First-principles data

r2SCAN meta-GGA predicts that RhPd12Cu3 in P4/mmm has a magnetization of 0.21 T and a spin polarization at the Fermi level of -26 %.